First-principles data

Crystal & Theory & Remark & Result \\
\hline
amorphous Hf57Nb23Ti20 oxide & r²SCAN+rVV10 & a learned potential made the glass & density ρ 7.16 g/cm³ \\
melt-quenched amorphous Si$_{0.55}$C$_{0.45}$ (2.680 g/cm3) & r²SCAN with HSE06's shift & a learned potential made the glass; this method failed a lab check: refractive index & n at 633 nm 3.172 \\